* a free-standing (011) film of 4 cation layers cut from polar orthorhombic (Pca21) ZrO2, polar axis c, with 1 × (F⁻ added on the positive face and O replaced by F on the negative face) per 38 Å² cell: LDA on r2SCAN+rVV10 geometries (remark: not checked against measurements) surface energy (mean of both faces, relative to the crystal and free HF and H2O at 0 K) 0.9 J/m2, energy relative to the bulk monoclinic (P21/c) phase and free HF and H2O at 0 K 595.1 meV per cation, energy of the crystal that it was cut from relative to the bulk monoclinic (P21/c) phase 40.1 meV per cation, vacuum level at the polarization's positive face minus that at its negative face 1.67 eV
* substrate-free film comprising 5 (111) cation planes of the cubic HfO$_{2}$ crystal (P$\bar{4}$3m), in-plane lattice relaxed, with areas as cut, bare, held to its symmetry: LDA on r2SCAN+rVV10 geometries (remark: not checked against measurements; keeps its phase only while its symmetry is held) surface energy (mean of both faces) 1.2 J/m2, energy relative to the bulk monoclinic (P21/c) phase 455.9 meV per cation, magnitude of the difference between its faces' vacuum levels 0.54 eV
* unsupported (112) nanosheet comprising 8 cationic layers of t-Hf$_{0.5}$Zr$_{0.5}$O$_{2}$ (P42/nmc), indexed on a 3.6 × 3.6 × 5.2 Å cell, Hf and Zr in alternate planes, at +1.5% biaxial strain, bare: r2SCAN+rVV10 (remark: not checked against measurements; it may have no barrier to the lower form; only metastable) surface energy (mean of both faces, relative to the equally strained crystal) 2.0 J/m2, energy relative to the bulk monoclinic (P21/c) phase without strain 694.4 meV per cation, energy above the lowest structure found for this film 85 meV per cation, magnitude of the difference between its faces' vacuum levels 0.00 eV